Calculated properties

* RbPb3Cl7 (C2/m): r2SCAN+rVV10 formation energy -1.57 eV per atom
* Sr2MgIn3Al4 (P-4m2): r2SCAN formation energy -0.30 eV per atom
* Zr2Rh4Zn3 (C2/m): r2SCAN formation energy -0.69 eV per atom
* Sr2Mn2O5 (Ima2): r2SCAN+U formation energy -2.56 eV per atom
* CoFeBrCl4 (C2/m): r2SCAN+U+rVV10 formation energy -0.87 eV per atom
* Ba6Ag2S (P2_1/c): r2SCAN formation energy -0.61 eV per atom
* TaIr3Al2 (P4/mmm): r2SCAN formation energy -0.96 eV per atom
* LaY2InN (P4/mmm): r2SCAN formation energy -1.09 eV per atom
* MnFe2 (I4_1/amd): r2SCAN formation energy 0.10 eV per atom
* Fr2SbCl5 (I4mm): r2SCAN+rVV10 formation energy -1.75 eV per atom
* AgBiCo2F8 (Cmmm): r2SCAN+U formation energy -2.17 eV per atom
* TiNb3Ga4 (Pmn21): r2SCAN formation energy -0.35 eV per atom